Relaxed structures from a DFT study of these cases:
- C on O's site with added H near the interface of amorphous HfO2 on amorphous InGa3Zn2O8
- C on O's site near the interface of amorphous HfO2 on amorphous InGa3Zn2O8

They can include metastable forms and reference structures, such as a clean host or a free molecule. Learned potentials proposed many of the starting structures, and made any amorphous part.

A periodic cell (CGa30HHf40In10O159Zn20, charge +5), relaxed in r2SCAN:
261
Lattice="11 0 0 0 11 0 0 0 25.96" pbc="T T T"
O 8.229 1.337 0.054
Ga 0.929 4.897 0.084
O 5.715 8.938 0.263
O 0.676 1.293 0.403
Ga 1.722 9.351 0.417
O 0.527 7.96 0.549
O 4.086 0.163 0.625
Zn 4.602 2.015 0.706
O 4.395 5.835 0.756
O 10.064 5.813 0.835
O 3.299 8.469 0.938
In 9.798 2.363 1.107
O 7.807 9.788 1.296
Zn 7.075 7.936 1.413
Zn 7.359 0.661 1.633
In 9.871 9.82 1.631
O 1.668 5.564 1.656
O 7.156 5.894 1.664
Ga 4.64 9.76 1.772
O 0.991 10.287 1.923
Zn 5.513 4.751 1.951
Ga 1.472 1.258 2.106
Ga 0.305 6.883 2.125
O 3.133 2.183 2.158
O 5.883 2.803 2.232
O 0.545 2.987 2.379
Ga 8.865 5.573 2.357
O 9.585 7.858 2.421
Zn 2.49 3.99 2.538
In 3.372 6.908 2.535
O 9.345 0.732 2.568
O 8.962 3.692 2.646
O 5.31 7.995 2.829
O 5.905 0.102 2.867
O 1.557 7.8 3.178
Zn 4.654 1.718 3.313
O 3.381 10.092 3.251
Zn 7.391 3.046 3.443
O 4.088 5.033 3.393
O 10.448 5.757 3.567
Ga 1.463 9.586 3.68
Ga 10.896 3.991 3.773
O 1.228 0.787 4.007
O 7.883 6.16 4.197
Ga 6.389 7.441 4.193
Ga 6.902 10.468 4.29
O 7.604 8.821 4.422
O 10.679 9.563 4.447
In 9.496 7.733 4.485
In 10.09 0.663 4.572
O 1.853 4.083 4.568
O 6.495 3.545 5.019
Ga 3.699 10.584 4.962
O 7.941 0.766 5.093
O 10.361 2.813 5.095
O 3.107 6.865 5.111
O 3.87 1.475 5.17
Ga 3.399 5.101 5.171
In 1.851 2.186 5.424
O 5.448 10.184 5.454
Ga 7.081 5.155 5.595
O 2.203 9.622 5.609
O 5.776 6.502 5.657
Zn 5.091 2.796 6.197
Ga 2.632 7.955 6.4
H 5.576 10.3 6.42
O 9.908 7.734 6.49
O 10.55 0.252 6.649
Zn 10.954 9.37 6.574
O 3.991 4.304 6.74
Ga 7.783 1.108 6.893
Ga 10.411 3.304 6.893
O 7.961 5.046 7.19
O 4.195 8.764 7.223
O 1.083 2.587 7.262
O 10.561 5.049 7.313
O 6.331 2.062 7.446
Zn 5.624 7.292 7.37
Ga 9.173 6.457 7.614
O 9.077 2.263 7.671
C 3.979 9.905 7.841
O 1.841 7.479 7.948
O 4.976 10.647 7.973
O 8.195 10.661 8.014
O 7.446 7.511 8.097
Ga 10.019 0.327 8.411
Zn 0.852 5.807 8.459
In 7.633 3.532 8.708
O 0.384 9.75 8.682
Ga 4.127 4.569 8.764
O 4.495 6.562 8.8
Ga 7.699 9.127 8.911
Zn 1.766 2.506 8.985
Ga 2.285 10.111 8.962
Zn 5.362 1.488 9.089
O 3.763 2.747 9.056
O 10.146 6.763 9.245
O 5.941 4.542 9.476
O 2.391 5.321 9.615
Ga 2.846 7.232 9.614
O 1.963 0.648 9.849
O 9.893 0.909 10.132
O 7.087 1.96 10.056
Ga 10.79 8.561 10.068
O 3.377 8.987 10.05
In 6.214 6.541 10.164
O 9.036 9.165 10.197
O 6.388 8.87 10.256
O 8.777 4.084 10.454
O 4.803 0.564 10.659
O 1.165 2.973 10.734
Ga 9.479 5.784 10.737
O 1.256 7.589 10.663
Ga 4.858 9.781 10.92
Ga 8.233 0.859 11.013
O 8.03 6.805 11.101
Zn 0.582 0.397 11.183
In 3.308 1.882 11.19
Ga 1.824 4.611 11.494
Zn 7.158 3.381 11.564
O 3.584 3.913 11.64
O 10.921 5.155 11.679
Ga 7.933 8.72 11.718
O 4.971 6.679 11.831
O 0.17 9.539 11.867
In 10.205 3.05 12.052
O 7.678 10.563 12.181
O 8.258 2.019 12.5
Ga 4.673 5.031 12.529
Ga 1.127 7.939 12.535
O 4.855 9.456 12.658
O 2.719 0.779 12.846
O 10.922 1.227 12.806
O 2.109 6.202 12.837
O 6.25 4.194 12.944
O 1.29 3.62 13.273
Zn 5.747 7.869 13.296
O 10.568 7.278 13.363
O 7.634 8.092 13.38
Zn 10.364 10.357 13.445
Zn 3.455 10.132 13.668
O 9.689 4.106 13.86
Hf 0.241 5.408 13.877
O 2.13 8.552 14.041
Hf 7.376 0.74 14.103
Hf 1.531 1.819 14.104
O 4.306 5.178 14.376
Zn 8.933 7.306 14.565
O 5.689 2.002 14.678
Hf 3.162 6.841 14.737
O 8.934 10.643 14.719
Hf 5.805 3.989 15.012
O 4.904 7.845 15.017
O 0.579 10.857 15.023
O 6.101 10.592 15.275
O 8.388 2.092 15.351
O 1.659 5.557 15.374
O 2.968 2.343 15.476
O 3.301 10.522 15.545
O 7.386 5.026 15.617
O 10.083 5.887 15.625
O 0.287 2.294 15.677
Hf 9.175 3.998 15.883
Hf 9.928 0.865 16.073
Hf 4.582 0.963 16.11
O 7.914 7.861 16.124
Hf 1.554 9.467 16.146
Hf 6.143 8.855 16.42
O 2.643 7.632 16.598
O 10.972 8.111 16.611
O 5.42 3.998 17.005
Hf 0.698 6.218 17.046
Hf 1.807 3.013 17.122
O 10.956 4.107 17.131
O 10.174 10.416 17.462
O 5.959 1.242 17.585
O 5.458 7.209 17.581
Hf 9.135 8.568 17.614
Hf 6.815 5.639 17.739
O 8.445 4.32 17.822
O 7.504 9.761 17.813
O 3.506 1.903 17.869
O 9.515 1.873 17.863
O 4.932 9.749 17.907
O 2.154 10.064 17.892
O 2.193 4.837 18.001
Hf 3.658 8.106 18.41
O 1.051 1.777 18.516
O 8.22 6.929 18.608
Hf 5.29 2.865 18.757
O 10.761 5.785 18.864
Hf 10.042 3.683 18.957
O 1.63 7.54 18.979
Hf 10.059 0.449 19.226
Hf 6.397 10.944 19.161
Hf 2.675 0.525 19.276
O 6.093 4.802 19.412
O 10.122 8.513 19.444
O 3.81 6.468 19.637
O 6.925 2.152 19.797
Hf 1.766 5.642 19.887
O 4.646 0.948 19.975
O 3.24 9.448 20.074
O 0.779 10.838 20.145
O 8.334 10.823 20.084
Hf 9.454 6.654 20.206
O 0.749 3.904 20.297
O 4.182 3.448 20.388
O 9.843 2.111 20.466
O 8.984 4.66 20.541
Hf 0.959 8.826 20.474
O 6.14 9.683 20.842
O 2.385 1.597 21.125
Hf 4.721 5.319 21.082
O 0.327 6.808 21.249
Hf 7.607 3.286 21.285
O 8.174 7.623 21.45
Hf 0.585 2.303 21.501
O 2.636 5.616 21.713
Hf 8.09 9.644 21.748
Hf 4.348 9.081 21.801
O 10.235 9.56 21.812
Hf 4.238 2.01 21.937
O 6.654 4.963 21.983
O 5.209 7.18 21.961
O 2.233 8.479 22.113
O 6.245 2.196 22.539
O 4.319 10.979 22.498
O 4.24 3.998 22.85
Hf 7.01 6.764 22.901
O 8.68 2.849 22.98
Hf 1.575 6.792 23
O 0.54 3.458 23.132
O 0.43 0.964 23.205
O 6.972 8.775 23.416
O 8.623 10.714 23.455
Hf 10.686 10.161 23.645
O 8.877 6.082 23.712
O 0.182 8.179 23.802
O 4.174 8.899 23.948
O 3.228 1.707 24.012
Hf 9.729 4.264 23.968
Hf 7.109 2.216 24.431
O 3.062 6.381 24.389
O 0.341 5.774 24.493
O 5.8 6.098 24.546
Hf 3.981 10.842 24.512
Hf 1.332 2.116 24.645
Hf 4.114 4.544 24.692
O 6.129 0.338 24.773
O 1.89 10.324 24.852
Hf 7.538 9.819 25.079
O 8.105 3.91 25.217
Hf 10.011 7.342 25.215
O 5.46 3.127 25.358
Hf 4.485 7.508 25.366
O 9.721 9.583 25.433
O 2.387 3.8 25.48
O 10.748 3.456 25.553
O 8.022 7.618 25.608
Zn 7.378 5.617 25.671

A periodic cell (CGa30HHf40In10O159Zn20, charge +5), relaxed in r2SCAN:
261
Lattice="11 0 0 0 11 0 0 0 25.96" pbc="T T T"
O 8.252 1.355 0.018
Ga 0.918 4.937 0.091
O 5.734 8.993 0.277
O 0.708 1.352 0.375
Ga 1.735 9.381 0.373
O 4.016 0.203 0.616
O 0.532 8.007 0.586
Zn 4.593 2.041 0.689
O 4.42 5.874 0.747
O 10.113 5.82 0.826
O 3.316 8.516 0.93
In 9.818 2.385 1.086
Zn 7.086 7.978 1.435
O 7.834 9.833 1.365
Zn 7.377 0.731 1.609
O 1.706 5.619 1.645
O 7.177 5.925 1.658
Ga 4.643 9.821 1.744
In 9.897 9.837 1.734
Zn 5.545 4.786 1.938
O 1.059 10.361 1.855
Ga 1.5 1.313 2.078
Ga 0.345 6.905 2.145
O 3.162 2.247 2.164
O 5.961 2.835 2.203
O 0.581 3.03 2.36
Ga 8.892 5.674 2.36
O 9.532 7.786 2.392
In 3.4 6.961 2.518
O 9.342 0.822 2.57
Zn 2.497 4.055 2.553
O 9.015 3.761 2.662
O 5.858 0.129 2.774
O 5.34 8.008 2.832
O 1.583 7.865 3.185
Zn 4.71 1.855 3.315
O 3.432 10.051 3.342
O 4.132 5.101 3.39
Zn 7.455 3.059 3.457
O 10.499 5.797 3.587
Ga 1.491 9.681 3.592
Ga 10.811 3.994 3.718
O 1.234 0.784 3.996
Ga 6.918 10.421 4.113
O 7.915 6.143 4.205
Ga 6.408 7.394 4.178
O 10.63 9.622 4.159
O 7.608 8.785 4.379
In 9.533 7.783 4.474
In 10.039 0.647 4.639
O 1.901 4.162 4.55
O 6.466 3.55 4.984
Ga 3.957 10.675 4.955
O 7.92 0.67 5.07
O 3.891 1.558 5.129
O 10.427 2.802 5.078
O 3.132 6.953 5.108
Ga 3.429 5.172 5.162
In 1.861 2.261 5.336
O 5.669 10.455 5.543
Ga 7.101 5.132 5.584
O 5.789 6.478 5.656
O 2.263 9.739 5.669
H 1.618 10.32 6.12
Zn 5.079 2.864 6.218
O 9.801 7.711 6.502
Ga 2.686 7.934 6.479
O 10.579 0.077 6.694
Ga 6.903 0.431 6.665
O 3.99 4.367 6.744
Ga 10.471 3.353 6.87
Zn 10.656 9.221 7.129
O 1.118 2.553 7.212
O 7.985 4.981 7.168
O 10.628 5.104 7.233
O 4.267 8.8 7.151
O 6.252 1.96 7.418
Zn 5.637 7.27 7.37
Ga 9.163 6.378 7.637
O 9.166 2.359 7.667
C 4.07 9.898 7.867
O 8.01 10.572 7.912
O 1.892 7.418 7.978
O 5.072 10.575 8.141
Ga 9.632 0.656 8.198
O 7.438 7.427 8.157
Zn 0.868 5.772 8.492
In 7.622 3.408 8.626
Ga 4.124 4.551 8.756
O 4.508 6.547 8.81
O 0.54 9.595 8.801
Ga 7.686 9.064 8.946
Zn 1.761 2.444 8.955
O 3.741 2.734 9.047
Ga 2.36 10.067 9.024
Zn 5.31 1.499 9.15
O 10.156 6.704 9.249
O 5.955 4.482 9.417
O 2.404 5.29 9.636
Ga 2.873 7.191 9.683
O 1.985 0.617 9.87
O 9.775 0.795 10.02
O 7.063 1.912 10.034
O 3.425 8.941 10.093
In 6.231 6.47 10.161
Ga 10.818 8.526 10.162
O 9.041 9.089 10.204
O 6.401 8.826 10.304
O 8.762 4.03 10.429
O 4.798 0.556 10.739
O 1.129 2.939 10.694
Ga 9.467 5.726 10.73
O 1.28 7.518 10.724
Zn 0.459 0.364 11.041
Ga 8.19 0.817 11.019
Ga 4.89 9.767 10.961
O 8.027 6.742 11.129
In 3.254 1.837 11.227
Zn 7.146 3.371 11.522
Ga 1.798 4.558 11.485
O 3.556 3.867 11.653
O 10.915 5.127 11.684
Ga 7.93 8.665 11.735
O 4.958 6.627 11.814
O 0.172 9.507 11.879
In 10.174 3.032 12.061
O 7.675 10.517 12.195
O 8.228 1.992 12.488
Ga 4.643 4.99 12.537
Ga 1.14 7.904 12.579
O 10.914 1.183 12.725
O 4.864 9.409 12.692
O 2.733 0.756 12.909
O 6.235 4.158 12.921
O 2.119 6.164 12.883
O 1.262 3.577 13.253
Zn 5.738 7.803 13.301
O 10.572 7.247 13.383
O 7.626 8.042 13.398
Zn 10.35 10.354 13.43
Zn 3.47 10.102 13.694
O 9.669 4.098 13.859
Hf 0.246 5.377 13.885
Hf 7.35 0.722 14.104
Hf 1.488 1.774 14.103
O 2.128 8.531 14.075
O 4.323 5.153 14.391
Zn 8.918 7.247 14.584
O 5.662 1.988 14.682
O 8.925 10.638 14.711
Hf 3.161 6.808 14.763
Hf 5.841 3.974 15.001
O 4.904 7.816 15.03
O 0.57 10.872 15.025
O 8.348 2.081 15.35
O 6.086 10.581 15.28
O 1.662 5.511 15.398
O 2.91 2.302 15.484
O 0.206 2.327 15.644
O 7.413 5.02 15.607
O 10.093 5.861 15.634
O 3.301 10.492 15.569
Hf 9.197 3.964 15.895
Hf 9.899 0.86 16.072
Hf 4.563 0.957 16.117
O 7.905 7.84 16.145
Hf 1.542 9.464 16.155
Hf 6.138 8.848 16.427
O 2.624 7.618 16.613
O 10.961 8.105 16.615
O 5.436 4.007 16.995
Hf 1.795 3.022 17.119
Hf 0.698 6.216 17.053
O 10.961 4.106 17.157
O 10.183 10.416 17.46
O 5.951 1.249 17.582
O 5.452 7.213 17.592
Hf 9.131 8.57 17.623
Hf 6.824 5.649 17.727
O 8.449 4.33 17.822
O 7.507 9.774 17.808
O 3.502 1.924 17.873
O 9.501 1.882 17.855
O 4.934 9.754 17.917
O 2.151 10.061 17.901
O 2.198 4.84 18.014
Hf 3.652 8.118 18.415
O 1.042 1.766 18.494
O 8.22 6.938 18.621
Hf 5.291 2.879 18.75
O 10.761 5.802 18.872
Hf 10.035 3.697 18.968
O 1.63 7.555 19
Hf 10.067 0.46 19.218
Hf 6.402 10.959 19.163
Hf 2.676 0.535 19.276
O 6.103 4.813 19.409
O 10.121 8.533 19.453
O 3.811 6.482 19.64
O 6.926 2.166 19.793
Hf 1.768 5.655 19.894
O 4.647 0.967 19.972
O 3.243 9.468 20.078
O 8.343 10.838 20.084
Hf 9.457 6.674 20.215
O 0.781 10.857 20.152
O 0.75 3.914 20.29
O 4.19 3.473 20.388
O 9.844 2.122 20.459
Hf 0.958 8.846 20.487
O 8.988 4.679 20.552
O 6.15 9.712 20.857
O 2.386 1.624 21.114
Hf 4.725 5.343 21.084
Hf 7.595 3.314 21.279
O 0.324 6.828 21.265
Hf 0.581 2.317 21.497
O 8.184 7.658 21.453
O 2.638 5.639 21.72
Hf 4.354 9.111 21.797
O 10.246 9.588 21.836
Hf 8.108 9.679 21.765
Hf 4.236 2.043 21.933
O 6.657 4.996 21.982
O 5.213 7.212 21.959
O 2.236 8.505 22.121
O 4.316 0.013 22.488
O 6.242 2.221 22.537
O 4.25 4.036 22.852
Hf 7.015 6.802 22.894
O 8.674 2.887 22.973
Hf 1.579 6.818 23.006
O 0.534 3.501 23.112
O 0.43 1.003 23.204
O 7.001 8.807 23.442
O 8.636 10.749 23.476
O 8.866 6.124 23.738
Hf 10.704 10.197 23.674
O 0.192 8.213 23.827
O 4.198 8.938 23.947
O 3.233 1.748 23.997
Hf 9.726 4.303 23.958
Hf 7.11 2.25 24.426
O 3.08 6.433 24.393
O 0.345 5.81 24.488
O 5.819 6.138 24.544
Hf 3.984 10.88 24.496
Hf 1.338 2.178 24.623
Hf 4.121 4.589 24.695
O 6.124 0.373 24.794
O 1.885 10.337 24.802
Hf 7.571 9.859 25.107
O 8.106 3.939 25.216
Hf 10.024 7.384 25.241
O 5.458 3.161 25.36
Hf 4.516 7.549 25.361
O 10.745 3.491 25.535
O 2.387 3.853 25.471
O 9.744 9.632 25.479
O 8.04 7.674 25.64
Zn 7.4 5.659 25.665

A periodic cell (CGa30HHf40In10O159Zn20, charge +5), relaxed in r2SCAN:
261
Lattice="11 0 0 0 11 0 0 0 25.96" pbc="T T T"
O 8.266 1.369 0.024
Ga 0.903 4.952 0.131
O 5.727 8.982 0.273
O 0.677 1.319 0.394
Ga 1.74 9.377 0.436
O 4.031 0.195 0.591
O 0.567 7.973 0.555
Zn 4.589 2.035 0.682
O 4.425 5.841 0.731
O 10.084 5.845 0.859
O 3.319 8.492 0.956
In 9.818 2.386 1.127
O 7.825 9.84 1.32
Zn 7.078 7.98 1.443
Zn 7.353 0.74 1.584
O 1.7 5.631 1.679
O 7.187 5.919 1.676
Ga 4.635 9.82 1.745
In 9.89 9.889 1.66
Zn 5.561 4.75 1.93
O 1.022 10.322 1.935
Ga 1.476 1.288 2.103
O 3.145 2.206 2.136
O 5.949 2.786 2.198
Ga 0.353 6.957 2.172
O 0.581 3.039 2.358
Ga 8.893 5.578 2.382
Zn 2.519 4.021 2.499
O 9.666 7.933 2.451
O 9.355 0.779 2.605
In 3.405 6.944 2.585
O 5.89 0.109 2.749
O 8.989 3.705 2.653
O 5.351 7.971 2.829
O 1.594 7.892 3.229
Zn 4.679 1.748 3.278
O 4.137 4.991 3.348
O 3.461 10.149 3.264
Zn 7.442 2.997 3.459
O 10.496 5.79 3.577
Ga 1.508 9.702 3.74
Ga 10.946 4.019 3.78
O 1.191 0.803 3.994
Ga 6.923 10.401 4.102
O 7.959 6.126 4.187
Ga 6.43 7.363 4.167
O 7.621 8.764 4.326
O 1.887 4.106 4.544
In 9.54 7.762 4.511
O 10.73 9.59 4.579
In 10.028 0.682 4.684
O 6.527 3.536 5.003
O 3.295 6.87 4.973
Ga 3.923 10.607 4.974
O 7.904 0.65 5.081
O 3.91 1.525 5.116
O 10.393 2.837 5.091
Ga 3.456 5.082 5.126
In 1.893 2.185 5.375
O 5.664 10.407 5.515
Ga 7.179 5.114 5.585
O 5.855 6.434 5.645
O 2.362 9.723 5.58
Zn 5.118 2.812 6.156
Ga 2.737 8.013 6.186
O 9.732 7.8 6.556
Ga 6.857 0.371 6.658
O 3.989 4.283 6.715
Zn 10.815 9.403 6.706
O 10.528 0.268 6.774
Ga 10.479 3.363 6.879
O 4.284 8.722 7.133
O 1.17 2.658 7.206
O 8.026 5 7.19
O 10.66 5.118 7.236
Zn 5.607 7.209 7.344
O 6.248 1.924 7.412
O 1.737 7.283 7.516
Ga 9.232 6.396 7.634
O 9.182 2.425 7.748
C 4.11 9.814 7.848
O 7.962 10.574 7.942
H 1.264 8.03 7.989
O 5.124 10.488 8.123
Ga 9.533 0.687 8.238
O 7.395 7.378 8.206
Zn 0.946 5.704 8.496
In 7.608 3.416 8.62
O 0.701 9.306 8.606
Ga 4.126 4.506 8.706
O 4.457 6.451 8.727
Zn 1.772 2.3 8.914
Ga 7.711 9.029 8.92
Ga 2.43 9.972 8.984
Zn 5.32 1.429 9.118
O 3.743 2.684 9.08
O 10.22 6.681 9.277
O 5.952 4.434 9.434
O 2.393 5.234 9.677
O 1.989 0.5 9.843
O 7.042 1.905 10.03
O 3.507 8.852 10.044
O 9.723 0.746 10.057
In 6.244 6.447 10.081
Ga 10.878 8.49 10.111
Ga 3.153 6.999 10.206
O 9.089 9.04 10.166
O 6.445 8.792 10.338
O 8.746 4.016 10.479
O 1.044 2.774 10.639
O 4.844 0.493 10.744
Ga 9.476 5.71 10.73
O 1.371 7.533 10.755
Ga 4.91 9.701 10.949
Zn 0.449 0.428 11.043
Ga 8.127 0.801 11.038
O 8.006 6.7 11.126
In 3.286 1.756 11.191
Ga 1.709 4.358 11.384
O 4.565 6.515 11.405
Zn 7.031 3.385 11.475
O 3.465 3.772 11.718
O 10.949 5.105 11.66
Ga 7.984 8.621 11.686
O 0.178 9.522 11.85
In 10.058 3.036 12.092
O 7.662 10.482 12.211
O 8.116 2.005 12.502
Ga 4.488 5.04 12.498
Ga 1.131 7.95 12.605
O 10.853 1.208 12.744
O 4.669 9.266 12.658
O 6.143 4.291 12.824
O 2.686 0.751 12.888
O 2.154 6.271 12.972
O 1.234 3.584 13.223
O 10.562 7.239 13.349
O 7.738 8.046 13.382
Zn 10.329 10.364 13.41
Zn 5.958 8.371 13.662
Zn 3.396 10.131 13.719
O 9.659 4.152 13.849
Hf 0.293 5.398 13.869
Hf 7.364 0.771 14.127
Hf 1.465 1.793 14.094
O 2.061 8.604 14.151
O 4.348 5.275 14.36
Zn 8.946 7.232 14.637
O 5.682 2.05 14.658
O 8.932 10.666 14.725
Hf 3.156 6.883 14.793
Hf 5.856 4.057 14.943
O 0.57 10.92 15.024
O 4.876 7.941 15.133
O 6.074 10.572 15.236
O 8.361 2.112 15.357
O 1.685 5.525 15.415
O 2.895 2.356 15.456
O 0.183 2.381 15.622
O 7.433 5.064 15.569
O 10.123 5.879 15.63
O 3.289 10.566 15.596
Hf 9.219 3.989 15.891
Hf 9.913 0.886 16.08
Hf 4.547 1.043 16.091
O 7.883 7.891 16.159
Hf 1.506 9.507 16.188
O 2.59 7.651 16.65
O 10.945 8.121 16.614
Hf 6.131 8.915 16.561
O 5.44 4.032 16.94
Hf 1.795 3.064 17.112
Hf 0.71 6.24 17.064
O 10.962 4.128 17.168
O 10.244 10.434 17.455
O 5.931 1.264 17.568
O 5.448 7.242 17.631
Hf 9.143 8.599 17.629
Hf 6.825 5.679 17.715
O 8.445 4.35 17.801
O 7.542 9.846 17.84
O 9.497 1.89 17.865
O 3.505 1.967 17.853
O 2.179 10.072 17.924
O 2.196 4.866 18.029
O 4.946 9.774 18.022
O 1.054 1.783 18.466
Hf 3.623 8.145 18.455
O 8.226 6.962 18.609
Hf 5.288 2.918 18.729
O 10.755 5.821 18.873
Hf 10.027 3.713 18.975
O 1.609 7.581 19.023
Hf 6.4 0.019 19.21
Hf 10.059 0.469 19.229
Hf 2.674 0.567 19.277
O 6.081 4.845 19.373
O 10.109 8.565 19.462
O 3.786 6.502 19.657
O 6.919 2.192 19.778
Hf 1.75 5.675 19.913
O 4.64 0.999 19.973
O 3.219 9.489 20.114
O 8.342 10.878 20.122
Hf 9.453 6.691 20.219
O 0.781 10.886 20.152
O 0.737 3.925 20.295
O 4.2 3.489 20.385
O 9.847 2.136 20.46
O 8.97 4.694 20.537
Hf 0.953 8.873 20.519
O 6.15 9.748 20.88
O 2.381 1.655 21.113
Hf 4.71 5.357 21.093
Hf 7.594 3.318 21.291
O 0.314 6.836 21.27
Hf 0.574 2.329 21.518
O 8.178 7.666 21.452
O 2.625 5.641 21.732
Hf 4.352 9.123 21.818
O 10.259 9.603 21.835
Hf 8.109 9.684 21.777
Hf 4.227 2.064 21.947
O 6.65 5 21.965
O 5.214 7.223 21.952
O 2.227 8.509 22.145
O 4.299 0.03 22.493
O 6.242 2.227 22.533
O 4.244 4.047 22.859
Hf 7.011 6.801 22.901
O 8.677 2.894 22.975
Hf 1.566 6.818 23.027
O 0.525 3.505 23.134
O 0.44 1.005 23.218
O 6.997 8.804 23.438
O 8.643 10.746 23.48
O 8.865 6.127 23.731
Hf 10.714 10.194 23.684
O 0.169 8.203 23.814
O 3.21 1.758 24.011
Hf 9.717 4.309 23.985
O 4.197 8.938 23.953
Hf 7.109 2.251 24.433
O 3.07 6.43 24.396
O 0.334 5.806 24.512
O 5.815 6.146 24.538
Hf 3.953 10.878 24.502
Hf 1.32 2.186 24.654
Hf 4.109 4.589 24.717
O 6.129 0.376 24.789
O 1.877 10.319 24.842
Hf 7.552 9.857 25.103
O 8.086 3.951 25.213
Hf 10.021 7.384 25.254
O 5.454 3.156 25.353
Hf 4.499 7.543 25.383
O 2.373 3.859 25.499
O 9.746 9.62 25.465
O 10.738 3.498 25.566
Zn 7.386 5.672 25.68
O 8.037 7.667 25.65
